Computed values

DFT (r2SCAN) gives a (021)-oriented monoclinic NV8 surface in C2/m an E_surf of 2.93 J/m2.
DFT (r2SCAN) predicts that a (01-2)-oriented triclinic CoMn3Ru9 surface in P1 has an E_surf of 2.53 J/m2.